DFT results

With PET-OMat-S (machine-learned potential), we obtain for BeCd4S5 (R3m) a lowest ω_opt(Γ) (< 0 if imaginary) of 31.66 cm⁻¹.
Calculations on α-tetrathiafulvalene (C6H4S4) (P2_1/c) (under 6 GPa) with r2SCAN+D3(BJ) yield a lowest ω_opt(Γ) (< 0 if imaginary) of 62.73 cm⁻¹.
With PET-OMat-S (machine-learned potential), we obtain for Pb4Sn3S7 (Imm2) a lowest ω_opt(Γ) (< 0 if imaginary) of -80.97 cm⁻¹.
With MACE-MPA-0 (machine-learned potential), we obtain for PbNa2GeO4 (I222) a lowest ω_opt(Γ) (< 0 if imaginary) of -153.5 cm⁻¹.
With PET-OMat-S (machine-learned potential), we obtain for K2H2Te (C2/c) a lowest ω_opt(Γ) (< 0 if imaginary) of 45.27 cm⁻¹.
With MACE-MPA-0 (machine-learned potential), we obtain for ordered HgS0.5Se0.5 (Pmmn) a lowest ω_opt(Γ) (< 0 if imaginary) of -105.1 cm⁻¹.
Calculations on Pt2B (Pnnm) with PET-OMat-S (machine-learned potential) yield a lowest ω_opt(Γ) (< 0 if imaginary) of 73.44 cm⁻¹.
With SevenNet-0 (machine-learned potential), we obtain for Rb2ScSbSe4 (P2/m) a lowest ω_opt(Γ) (< 0 if imaginary) of -32.95 cm⁻¹.
Calculations on CuZrN2 (P3m1) with PBEsol yield a lowest ω_opt(Γ) (< 0 if imaginary) of 96.77 cm⁻¹.
With SevenNet-l3i5 (machine-learned potential), we obtain for ErSH (P-6m2) a lowest ω_opt(Γ) (< 0 if imaginary) of 187.6 cm⁻¹.
With MACE-MPA-0 (machine-learned potential), we obtain for Pb2LaTaO6 (R-3) a lowest ω_opt(Γ) (< 0 if imaginary) of 31.32 cm⁻¹.
With PET-OMat-S (machine-learned potential), we obtain for Si7Ge2Sn5 (R3m) a lowest ω_opt(Γ) (< 0 if imaginary) of 32.30 cm⁻¹.
Calculations on Co4ZnGaN2 (P-6m2) with PET-OMat-S (machine-learned potential) yield a lowest ω_opt(Γ) (< 0 if imaginary) of 71.15 cm⁻¹.
With SevenNet-0 (machine-learned potential), we obtain for TiRuPtAl (I-4m2) (remark: doubtful: it relaxed to a cell whose proportions differ from the given one's by over 8%) a lowest ω_opt(Γ) (< 0 if imaginary) of 24.64 cm⁻¹.
Calculations on YNi4GaAl2 (R-3m) with HSE06 yield a lowest ω_opt(Γ) (< 0 if imaginary) of 106.1 cm⁻¹.
With MACE-MPA-0 (machine-learned potential), we obtain for MgRu2P (Cmcm) a lowest ω_opt(Γ) (< 0 if imaginary) of 117.7 cm⁻¹.
Calculations on ScGaV2O8 (P-1) with PET-OMAD-S (machine-learned potential) yield a lowest ω_opt(Γ) (< 0 if imaginary) of 92.52 cm⁻¹.
Calculations on SnGeSi4N8 (Pm) with PET-MAD-S 1.6+D3(BJ) (machine-learned potential) yield a lowest ω_opt(Γ) (< 0 if imaginary) of 91.94 cm⁻¹.
With SG4, we obtain for Y3Os2Au (P4/mmm) a lowest ω_opt(Γ) (< 0 if imaginary) of 62.75 cm⁻¹.
Calculations on ScInS2 (R-3m) with PET-MAD-S 1.6 (machine-learned potential) yield a lowest ω_opt(Γ) (< 0 if imaginary) of 30.78 cm⁻¹.
Calculations on ZrAg6Al (P4/mmm) with PBEsol yield a lowest ω_opt(Γ) (< 0 if imaginary) of -51.28 cm⁻¹.
With PBEsol, we obtain for CaLiBi (P4/nmm) a lowest ω_opt(Γ) (< 0 if imaginary) of 56.71 cm⁻¹.
With rev-vdW-DF2, we obtain for rock salt lutetium monobismuthide (-1.5% strain applied along the [001] axis) (remark: doubtful: the pseudopotential, basis or grid may have caused an error) a lowest ω_opt(Γ) (< 0 if imaginary) of 115.4 cm⁻¹.
Calculations on LiAgSc2Se4 (I-4) with HISS yield a lowest ω_opt(Γ) (< 0 if imaginary) of 45.29 cm⁻¹.
With MACE-MPA-0 (machine-learned potential), we obtain for NaSeO4 (P-1) a lowest ω_opt(Γ) (< 0 if imaginary) of 76.96 cm⁻¹.
With MACE-MPA-0 (machine-learned potential), we obtain for Ba2InSnAs (P2_1/m) a lowest ω_opt(Γ) (< 0 if imaginary) of 45.77 cm⁻¹.
Calculations on MgSc2SnO6 (R3) with SevenNet-l3i5 (machine-learned potential) yield a lowest ω_opt(Γ) (< 0 if imaginary) of 175.7 cm⁻¹.
With EAM (force field), we obtain for CoPdNi5 (Imm2) a lowest ω_opt(Γ) (< 0 if imaginary) of 72.35 cm⁻¹.
Calculations on Ba3As2Sb (P-62m) with PET-OMat-S+D3(BJ) (machine-learned potential) yield a lowest ω_opt(Γ) (< 0 if imaginary) of 43.63 cm⁻¹.
Calculations on C6H6N2OS2 (P2_1) with SevenNet-0+D3(BJ) (machine-learned potential) (remark: doubtful: it relaxed to a cell whose proportions differ from the given one's by over 8%) yield a lowest ω_opt(Γ) (< 0 if imaginary) of 56.68 cm⁻¹.
Calculations on ZrCdMg2 (P4/mmm) with r2SCAN yield a lowest ω_opt(Γ) (< 0 if imaginary) of 117.5 cm⁻¹.
With SevenNet-0 (machine-learned potential), we obtain for Pb2Cd3SeTe4 (Immm) a lowest ω_opt(Γ) (< 0 if imaginary) of -46.40 cm⁻¹.